formula; symmetry; system; method; remark; result
LaRbS6Sn2; P4/mmm; -; SevenNet-l3i5 (machine-learned potential); -; bulk modulus 55 GPa
Ge2Sb2Se2Te3; Cm; biaxial ε_∥ = +0.75%, (100) plane; SevenNet-l3i5 (machine-learned potential); -; volume 30 Å³ per atom
RuNiCuAl2; I4mm; -; MACE-MPA-0 (machine-learned potential); -; formation energy -0.3 eV per atom
C; R-3m; starting from R-3m structure 1; LDA; doubtful: the cell is unstable against strain in DFT; "elastic constant C11 1069 GPa; elastic constant C12 191.3 GPa; elastic constant C13 -4.97 GPa; elastic constant C33 30.63 GPa; elastic constant C44 -10.31 GPa"
CoNiO2; R-3m; biaxial ε_∥ = -3.6%, (0001) plane; revPBE; -; "density of states within about 0.2 eV of the Fermi level 0.483 states/eV per atom; mean Fermi velocity 1.746 10⁵ m/s; spin polarisation near the Fermi level -99.81 %; largest spin moment on one atom 2.360 μB"
AlHO2; -; nanosheet, uniaxial strain of +2.4% in the sheet plane, transverse to the shortest primitive vector; PBEsol; doubtful; shortest distance from O to its first shell of neighbours 0.974 Å
Al2Co4NbTi; P-4m2; biaxial ε_∥ = +1%, (001) plane; PW91; doubtful: the average over energy may be far from the value at the Fermi level itself, and can even change the other way; density of states within about 0.2 eV of the Fermi level 0.925 states/eV per atom
BHfNTi; R3m; biaxial ε_∥ = +0.5%, (0001) plane; PBE; -; strain normal to the (0001) plane -0.328 %